Computed values

We ran ωB97X-D3(BJ) on the protonolysis reaction SiH$_{2}$Cl$_{2}$(g) + HI(g) → SiH$_{2}$ClI(g) + HCl(g) and found that its reaction entropy at 298 K and 1 bar is 5.8 J/(mol K) and its zero-point contribution to the reaction enthalpy is 1.5 kJ/mol.
We ran ωB97X-D3(BJ) on the gas-phase protolysis Pt(CH3)2(cod) + CH3OH → Pt(CH3O)(CH3)(cod) + CH4 (cod: 1,5-cyclooctadiene) and found that its reaction entropy at 298 K and 1 bar is -31.9 J/(mol K) and its zero-point contribution to the reaction enthalpy is -0.8 kJ/mol.
When the protonolysis reaction TiF$_{4}$(g) + CH$_{3}$OH(g) → Ti(CH$_{3}$O)F$_{3}$(g) + HF(g) is calculated with ωB97X-D3(BJ), the reaction entropy at 298 K and 1 bar is 7.1 J/(mol K) and the zero-point contribution to the reaction enthalpy is -7.0 kJ/mol.
When the protonolysis reaction InCl$_{3}$(g) + HI(g) → InCl$_{2}$I(g) + HCl(g) is calculated with ωB97X-D3(BJ), the reaction entropy at 298 K and 1 bar is 5.7 J/(mol K) and the zero-point contribution to the reaction enthalpy is 2.3 kJ/mol.
We ran ωB97X-D3(BJ) on the gas-phase protolysis CoCp(CO)2 + HCOOH → Co(HCOO)(CO)2 + CpH and found that its reaction entropy at 298 K and 1 bar is 37.5 J/(mol K) and its zero-point contribution to the reaction enthalpy is -11.3 kJ/mol.
We ran ωB97X-D3(BJ) on the gas-phase ligand-exchange reaction MoF$_{6}$ + SiH$_{2}$Cl$_{2}$ → MoHF$_{5}$ + SiHCl$_{2}$F and found that its reaction entropy at 298 K and 1 bar is 26.9 J/(mol K) and its zero-point contribution to the reaction enthalpy is 3.1 kJ/mol.
We ran ωB97X-D3(BJ) on the gas-phase ligand-exchange reaction Pt(CH$_{2}$CHCH$_{2}$)$_{2}$ + Zn(C$_{2}$H$_{5}$)$_{2}$ → Pt(CH$_{2}$CHCH$_{2}$)(C$_{2}$H$_{5}$) + Zn(CH$_{2}$CHCH$_{2}$)(C$_{2}$H$_{5}$) and found that its reaction entropy at 298 K and 1 bar is 25.3 J/(mol K) and its zero-point contribution to the reaction enthalpy is -5.3 kJ/mol.
We ran ωB97X-D3(BJ) on the gas-phase oxidative addition Ru(C2H5)Cp(CO) + CH3OH → RuH(C2H5)(CH3O)Cp(CO) (remark: a species has a lower, rearranged form) and found that its reaction entropy at 298 K and 1 bar is -174.1 J/(mol K) and its zero-point contribution to the reaction enthalpy is 3.1 kJ/mol.